Calculated properties

lanthanum platinum boride LaPt2B in P6_222, #180
functional: DFT-PBE
net magnetization: 0.0 Bohr magnetons per atom